DFT results

Hf2ZrTiS8 (space group P2/m); r2SCAN+rVV10 (remark: doubtful: it includes the strain energy of another functional's geometry); E_f -1.79 eV/atom
2H-TaS2 (space group P63/mmc), sheet, 1 layer; rev-vdW-DF2; E_f -1.19 eV/atom
Pt2GeSi (space group #11); PET-OMAD-S (machine-learned potential); E_f -0.63 eV/atom
MoPI (space group #186); PBE+D3(BJ); E_f -0.15 eV/atom